{"formula": "trigonal Ba2Mg12Sn7", "sg": "P-3", "case": "119Sn nuclear gamma resonance (NGR) spectrum", "xc": "r2SCAN", "⟨δ⟩ relative to CaSnO3 or SnO2 [mm/s]": 1.82}
{"formula": "monoclinic CaCuSn2", "sg": "P2_1/m", "case": "119Sn nuclear gamma resonance (NGR) spectrum", "xc": "r2SCAN", "⟨δ⟩ relative to CaSnO3 or SnO2 [mm/s]": 1.94}
{"formula": "tetragonal Ba2PdGa3Sn4", "sg": "P-4m2", "case": "119Sn nuclear gamma resonance (NGR) spectrum", "xc": "r2SCAN", "⟨δ⟩ relative to CaSnO3 or SnO2 [mm/s]": 2.18}
{"formula": "triclinic C8H14Cl4O5Sn2", "sg": "P-1", "case": "119Sn nuclear gamma resonance (NGR) spectrum", "xc": "r2SCAN+rVV10", "⟨δ⟩ relative to CaSnO3 or SnO2 [mm/s]": 1.31}
{"formula": "Ca2PdSn3", "sg": "Cm", "case": "119Sn Mössbauer spectrum", "xc": "r2SCAN", "⟨δ⟩ relative to CaSnO3 or SnO2 [mm/s]": 2.08}
{"formula": "orthorhombic Sr2InSn5", "sg": "Immm", "case": "119Sn nuclear gamma resonance (NGR) spectrum", "xc": "r2SCAN", "⟨δ⟩ relative to CaSnO3 or SnO2 [mm/s]": 2.36}
{"formula": "orthorhombic SrSn5Te7", "sg": "Cmcm", "case": "119Sn nuclear gamma resonance (NGR) spectrum", "xc": "r2SCAN+rVV10", "⟨δ⟩ relative to CaSnO3 or SnO2 [mm/s]": 3.13}
{"formula": "monoclinic MnSn5Cl12", "sg": "C2/m", "case": "119Sn nuclear gamma resonance (NGR) spectrum", "xc": "r2SCAN+rVV10", "⟨δ⟩ relative to CaSnO3 or SnO2 [mm/s]": 4.40}
{"formula": "orthorhombic LuNiSn4", "sg": "Cmmm", "case": "119Sn nuclear gamma resonance (NGR) spectrum", "xc": "r2SCAN", "⟨δ⟩ relative to CaSnO3 or SnO2 [mm/s]": 2.07}
{"formula": "rhombohedral FePt2Sn4", "sg": "R-3m", "case": "119Sn nuclear gamma resonance (NGR) spectrum", "xc": "r2SCAN", "⟨δ⟩ relative to CaSnO3 or SnO2 [mm/s]": 1.91}
{"formula": "triclinic C10H18O4Sn2", "sg": "P-1", "case": "119Sn nuclear gamma resonance (NGR) spectrum", "xc": "r2SCAN+rVV10", "⟨δ⟩ relative to CaSnO3 or SnO2 [mm/s]": 1.39}
{"formula": "orthorhombic La3Rh2Pd2Sn4", "sg": "Immm", "case": "119Sn nuclear gamma resonance (NGR) spectrum", "xc": "r2SCAN", "⟨δ⟩ relative to CaSnO3 or SnO2 [mm/s]": 1.74}
{"formula": "BiAm3Sn4O14", "sg": "R-3m", "case": "119Sn Mössbauer spectrum", "xc": "r2SCAN", "⟨δ⟩ relative to CaSnO3 or SnO2 [mm/s]": 0.14}
{"formula": "orthorhombic Sr2Zn2Sn3", "sg": "Cmcm", "case": "119Sn nuclear gamma resonance (NGR) spectrum", "xc": "r2SCAN", "⟨δ⟩ relative to CaSnO3 or SnO2 [mm/s]": 1.98}
{"formula": "monoclinic Y2FeSn2", "sg": "C2/m", "case": "119Sn nuclear gamma resonance (NGR) spectrum", "xc": "r2SCAN", "⟨δ⟩ relative to CaSnO3 or SnO2 [mm/s]": 1.75}
{"formula": "rhombohedral Ti3Sn2V(PO4)6", "sg": "R3", "case": "119Sn nuclear gamma resonance (NGR) spectrum", "xc": "r2SCAN", "⟨δ⟩ relative to CaSnO3 or SnO2 [mm/s]": 3.78}
{"formula": "orthorhombic La3AlSn2", "sg": "Pnma", "case": "119Sn nuclear gamma resonance (NGR) spectrum", "xc": "r2SCAN", "⟨δ⟩ relative to CaSnO3 or SnO2 [mm/s]": 1.85}
{"formula": "Fe3Sn7", "sg": "Im-3m", "case": "119Sn Mössbauer spectrum", "xc": "r2SCAN", "⟨δ⟩ relative to CaSnO3 or SnO2 [mm/s]": 2.28}
{"formula": "tetragonal Ca2Pt4CuSn3", "sg": "P-4m2", "case": "119Sn nuclear gamma resonance (NGR) spectrum", "xc": "r2SCAN", "⟨δ⟩ relative to CaSnO3 or SnO2 [mm/s]": 1.63}
{"formula": "orthorhombic In2Sn3Bi2", "sg": "Pnnm", "case": "119Sn nuclear gamma resonance (NGR) spectrum", "xc": "r2SCAN+rVV10", "⟨δ⟩ relative to CaSnO3 or SnO2 [mm/s]": 2.61}
{"formula": "monoclinic Sn4SBr6", "sg": "C2/m", "case": "119Sn nuclear gamma resonance (NGR) spectrum", "xc": "r2SCAN+rVV10", "⟨δ⟩ relative to CaSnO3 or SnO2 [mm/s]": 3.94}
{"formula": "Pb2Sn3Se6", "sg": "C2/m", "case": "119Sn Mössbauer spectrum", "xc": "r2SCAN+rVV10", "⟨δ⟩ relative to CaSnO3 or SnO2 [mm/s]": 3.00}
{"formula": "La12Sn5S28", "sg": "P1", "case": "119Sn Mössbauer spectrum", "xc": "r2SCAN+rVV10", "⟨δ⟩ relative to CaSnO3 or SnO2 [mm/s]": 1.28}
{"formula": "SrSn3Te4", "sg": "Cmmm", "case": "119Sn Mössbauer spectrum", "xc": "r2SCAN+rVV10", "⟨δ⟩ relative to CaSnO3 or SnO2 [mm/s]": 3.65}